{"formula": "Fr2NaTlF6", "sg": "Fm-3m", "case": "neutral point defect V_Tl, simulation box of 40 atoms", "xc": "HISS", "calculated maximum bandgap in the neighbourhood of the Fermi energy [eV]": 5.975, "total spin moment per cell [μB]": 3}
{"formula": "Pb5SSe2Te2", "sg": "I4mm", "xc": "PET-OMat-S (machine-learned potential)", "E_f [eV/atom]": -0.47}
{"formula": "Au13Cu3", "sg": "Amm2", "case": "point defect Pt_Au (site 4 of 7), on 1 of 26 sublattice sites", "xc": "DFT (PBEsol)", "substitution energy [eV]": 0.10}
{"formula": "Pb4SSe3(010) slab", "sg": "C2/m", "case": "4.3 Å thick", "xc": "r2SCAN meta-GGA", "surface energy per unit area [J m⁻²]": 0.22}
{"formula": "Rb4Cl3Br", "sg": "I4/mmm", "case": "point defect S_Cl (site 1 of 2), on 1 of 15 sublattice sites", "xc": "MS1", "remark": "doubtful: differences from other cells or methods may come from unequal k-meshes, smearings or other settings", "highest spin magnetic moment among all atomic sites [μB]": 0.519}
{"formula": "MnRuIrGe", "sg": "F-43m", "xc": "r2SCAN meta-GGA", "mean density of states in a window of roughly ±0.2 eV centred on E_F [states/eV per atom]": 0.555, "average Fermi velocity [10⁵ m/s]": 3.231, "degree of spin polarisation around E_F [%]": 91.72, "highest spin magnetic moment among all atomic sites [μB]": 3.693}
{"formula": "ScTlGeCl6(11-20) slab", "sg": "P312", "case": "6.7 Å thick", "xc": "PET-OMat-S (machine-learned potential)", "surface energy per unit area [J m⁻²]": 0.09}
{"formula": "FePS", "sg": "P2_1/c", "case": "point defect Ru_Fe, on 1 of 12 sublattice sites", "expt.": "undoped FePS (arsenopyrite type, P21/c): band gap 0.25 eV (ceramic, thermal gap, from data above 500 K, resistivity versus temperature)", "xc": "DD-RSH-CAM", "calculated maximum bandgap in the neighbourhood of the Fermi energy [eV]": 0.598, "calculated ε(lowest unoccupied) − ε(highest occupied) [eV]": 0.598}